hydroxylated monoclinic HfO2(-111), with 2.3 terminal OH and 2.3 bridging OH per nm², Hf atom (in C9H16HfN2; bonded to 2 N and 6 C, and to 2 O of the surface) of the adsorbed product of the step O-Hf(C5H5)(NMe2)2* + O → O-Hf(C5H5)(NMe2)(NMeCH2)* + OH (earlier: HfCp(NMe2)3 binds at O-H and loses NMe2 as HNMe2), coverage 0.76 per nm² / PBEsol ΔSCF on r²SCAN+rVV10 geometries (remark: its lab check passed, but had no case like this; its calibration, in a metal, may not carry over; the product may have lower forms; less sure for a transition metal in a compound) / EB(Hf 4f7/2) (adsorbate-free surface E_vac = 0, calibrated to one experimental line) 20.62 eV